Calculated properties

Calculations on a neutral Mo vacancy (site 3 of 4) in Mo4C3 in R3m (28-atom cell) with r2SCAN meta-GGA yield an average outward relaxation of the first-neighbor shell around the defect of -0.083 Å and a displacement d_max of the most displaced host atom of 0.106 Å.
With DFT-LDA, we obtain for BrH3Se in R3m (remark: doubtful: it relaxed to a cell whose proportions differ from the given one's by over 8%) a B_0 of 22 GPa.
Calculations on Ge4La6PdPt3 in C2 with r2SCAN meta-GGA yield a formation enthalpy of -1.1 eV per atom.
Calculations on the (001) facet of Ca2MgO3 in Immm (4.9 Å film) with HSE06 hybrid DFT yield a VBM depth below vacuum of 3.8 eV.
Calculations on Mg2PbGe3Sn2Se8 in C2/m with r2SCAN meta-GGA yield a mean Pb–neighbor distance (6 nearest neighbors) of 2.995 Å and a mean Ge–neighbor distance (6 nearest neighbors) of 2.857 Å.
With r2SCAN meta-GGA, we obtain for the (100) facet of Cu5Ni in C2/m (11.3 Å film) an average nearest-neighbor distance ⟨d_NN⟩ of 2.463 Å, a separation of the film's two opposite outermost atomic planes of 9.927 Å and a shortest nearest-neighbor distance of 2.428 Å.
Calculations on a neutral H interstitial in HgZn4S5 in I-4 (30-atom cell) with r2SCAN meta-GGA yield a displacement d_max of the most displaced host atom of 0.460 Å.
With HSE06 hybrid DFT, we obtain for the (110) facet of AgY5 in P4/mmm (10.0 Å film) a WF of 2.8 eV.